DFT results

| Compound | Space group | Case | Theory | Remark | Result | measured |
|---|---|---|---|---|---|---|
| Cd2SSe | P4/nmm | - | GGA-PBEsol | doubtful | average DOS within approximately ±0.2 eV of the Fermi level 0.108 states/eV per atom | - |
| Ga$_3$Te | Fm-3m | - | GGA-PBEsol | - | average DOS within approximately ±0.2 eV of the Fermi level 0.541 states/eV per atom | - |
| NbP | P6$_3$/mmc | from an initial WZ structure | DFT-LDA | - | average DOS within approximately ±0.2 eV of the Fermi level 0.498 states/eV per atom; energy relative to the I41md phase 520.3 meV per atom | - |
| delta-TaN | Fm-3m | - | GGA-PBE | - | average DOS within approximately ±0.2 eV of the Fermi level 0.425 states/eV per atom | - |
| HAsTe$_3$ | R-3 | - | PBE+D3(BJ) | - | average DOS within approximately ±0.2 eV of the Fermi level 0.460 states/eV per atom | - |
| CoNi$_2$Al$_6$ | I4/mmm | - | PW91 | - | average DOS within approximately ±0.2 eV of the Fermi level 0.547 states/eV per atom | - |
| TaNbN$_2$ | Imm2 | - | GGA-PBE | - | average DOS within approximately ±0.2 eV of the Fermi level 0.067 states/eV per atom | - |
| Pb2BiNbO6 | P4/mmm | - | revPBE | - | average DOS within approximately ±0.2 eV of the Fermi level 0.138 states/eV per atom | - |
| Hf$_3$TiN$_4$ | Pm-3m | - | SCAN | - | average DOS within approximately ±0.2 eV of the Fermi level 0.375 states/eV per atom | - |
| NiMoSi | P-62m | pressure: 3 GPa | GGA-PBE | - | average DOS within approximately ±0.2 eV of the Fermi level 0.913 states/eV per atom | - |
| Cd$_3$SSe$_2$ | P-3m1 | - | DFT-LDA | doubtful | average DOS within approximately ±0.2 eV of the Fermi level 0.184 states/eV per atom | - |
| cubic SrMoO$_3$ | Pm-3m | - | GGA-PBE | - | average DOS within approximately ±0.2 eV of the Fermi level 0.376 states/eV per atom; Hill-averaged shear modulus G$_H$ 78.32 GPa; isotropic Young's modulus in the Voigt–Reuss–Hill (VRH) scheme 205.6 GPa; C11 319.9 GPa; C12 113.7 GPa; C44 65.09 GPa | shear modulus 70 GPa (cubic perovskite) |